Reacted SiH2I2 (split into FH2ISi (with F from the slab, with no bond to the surface) and I (on Zn)) on fluorinated wurtzite ZnO(10-10), with 11.9 F per nm² (coverage 0.75 per nm²) was studied in r2SCAN on r2SCAN+rVV10 geometries (remark: the surface is metastable, as it has a lower form; other products may be lower), where its vacuum level with the adsorbate relative to that of the adsorbate-free surface equals -0.36 eV.

Intact adsorbed pyridine on hydroxyl-terminated hexagonal La2O3(0001) with a surface OH density of 10.0 nm⁻² (at a coverage of 0.83/nm²) was studied in r2SCAN on r2SCAN+rVV10 geometries (remark: one of several forms of this termination; the surface is metastable, as it has a lower form), where its vacuum level with the adsorbate relative to that of the adsorbate-free surface equals -0.30 eV.

Within r2SCAN on r2SCAN+rVV10 geometries, intact adsorbed RuCp2 on F-terminated amorphous HfO2 (6.7 F nm⁻²) (at a coverage of 0.84/nm²) (remark: one small patch, and a learned potential made the glass; the surface is metastable, as it has a lower form) is found to have a vacuum level with the adsorbate relative to that of the adsorbate-free surface of -0.95 eV.

Within r2SCAN on r2SCAN+rVV10 geometries, reacted SF6 (split into F4S (with no bond to the surface) and 2 × F (on Si)) on silicon (100) surface in the 2×1 reconstruction with one fluorine atom bonded to each dimer atom (at a coverage of 0.85/nm²) (remark: other products may be lower) is found to have a vacuum level with the adsorbate relative to that of the adsorbate-free surface of -0.24 eV.

Reacted Cl2 (split into 2 × Cl (on Si)) on bare Si0.5Ge0.5(100) slab with surface dimers buckled in a p(2 × 2) pattern (at a coverage of 0.82/nm²) was studied in r2SCAN on r2SCAN+rVV10 geometries (remark: one random arrangement of the alloy; other products may be lower), where its vacuum level with the adsorbate relative to that of the adsorbate-free surface equals 0.32 eV.

Reacted HBr (split into Br (with no bond to the surface) and H (on N)) on α-cristobalite SiO2(101) surface with 4.9 NH2 groups per nm² (at a coverage of 0.61/nm²) was studied in r2SCAN on r2SCAN+rVV10 geometries (remark: one of several forms of this termination; the surface is metastable, as it has a lower form; other products may be lower), where its vacuum level with the adsorbate relative to that of the adsorbate-free surface equals 1.16 eV.

Within r2SCAN on r2SCAN+rVV10 geometries, reacted Zr(NMe2)4 (turned into C8H26N4Zr (with H2 from the slab, on O)) on hydroxylated anatase TiO2(001) surface (4.7 terminal OH/nm²) (at a coverage of 0.78/nm²) (remark: the real surface's full reconstruction is left out; other products may be lower) is found to have a vacuum level with the adsorbate relative to that of the adsorbate-free surface of -1.32 eV.

Within r2SCAN on r2SCAN+rVV10 geometries, reacted SiH(NMe2)3 (split into C6H18N3Si (on N and Si) and H (on N)) on bare (0001) face of beta-Si3N4 (at a coverage of 0.67/nm²) (remark: the surface is metastable, as it has a lower form; other products may be lower) is found to have a vacuum level with the adsorbate relative to that of the adsorbate-free surface of -1.26 eV.